DFT results

According to PET-OMat-S (machine-learned potential), tetragonal Sc5Pd4Al [P4/mmm] has a ΔE_f of -0.8 eV/atom.

According to AM05, BaPdSn [P213] (remark: doubtful: it includes the strain energy of another functional's geometry) has a ΔE_f of -0.7 eV/atom.

At the DFT (LDA) level, InPd4BiSb2 [Imm2] (remark: doubtful: it includes the strain energy of another functional's geometry) shows a ΔE_f of -0.4 eV/atom.

According to DFT-PBEsol, Rb2TiBrCl5 [I4mm] has a ΔE_f of -1.8 eV/atom.

According to DFT-HSE06, NaAsS2 [C2/c] has a ΔE_f of -0.6 eV/atom.

At the WC level, trigonal CdZn5Se4TeS [P3] (remark: doubtful: it includes the strain energy of another functional's geometry) shows a ΔE_f of -0.6 eV/atom.

According to DFT-r2SCAN, monoclinic HfZr2Ir2Cu [C2/m] has a ΔE_f of -0.7 eV/atom.

According to DFT-PBEsol, rhombohedral Sc2SiTe [R-3m] has a ΔE_f of -1.0 eV/atom.

At the DFT-PBEsol level, tetragonal NaBeP [P4/nmm] shows a ΔE_f of -0.5 eV/atom.

At the BEEF-vdW level, monoclinic Pt3S2Se2Te2 [C2/m] (remark: doubtful: it includes the strain energy of another functional's geometry) shows a ΔE_f of -0.3 eV/atom.

At the DFT-PBEsol level, tetragonal Cu5Al2Si [I4/mmm] shows a ΔE_f of -0.1 eV/atom.

According to rev-vdW-DF2, monoclinic MoRuGe4 [P2_1/m] (remark: doubtful: it includes the strain energy of another functional's geometry) has a ΔE_f of -0.1 eV/atom.

At the DFT-PBEsol level, monoclinic K2PbSn2Se4 [C2/m] shows a ΔE_f of -0.7 eV/atom.

According to vdW-DF-cx, tetragonal BaAg2F12 [P-4m2] has a ΔE_f of -1.5 eV/atom.

According to N12, trigonal BiSb5Se9 [P31m] (remark: doubtful: it includes the strain energy of another functional's geometry) has a ΔE_f of -0.3 eV/atom.

At the PET-OMat-S (machine-learned potential) level, monoclinic Eu2ZnIn3 [Cm] shows a ΔE_f of -0.5 eV/atom.

According to PET-OMAD-S (machine-learned potential), La2Rh5B4 [Fmmm] has a ΔE_f of -0.7 eV/atom.

At the DFT-PBEsol level, orthorhombic Hf2ZrCN2 [Immm] shows a ΔE_f of -1.6 eV/atom.

At the DFT-r2SCAN level, Ba3CaMg [Cmcm] shows a ΔE_f of 0.0 eV/atom.

At the PET-MAD-S 1.6 (machine-learned potential) level, tetragonal Zn2SnS4 [P-42m] shows a ΔE_f of -0.8 eV/atom.

At the SevenNet-l3i5 (machine-learned potential) level, monoclinic Ta2RuSi2 [C2/m] shows a ΔE_f of -0.6 eV/atom.

According to r²SCAN+D4, cubic BaIn2O4 [Fd-3m] (remark: doubtful: it includes the strain energy of another functional's geometry) has a ΔE_f of -2.2 eV/atom.

According to MACE-MPA-0+D3(BJ) (machine-learned potential), triclinic Ca2TiPb3O10 [P-1] has a ΔE_f of -2.0 eV/atom.

According to DFT-HSE06, monoclinic Mg4Cd6Se3STe6 [C2] has a ΔE_f of -0.8 eV/atom.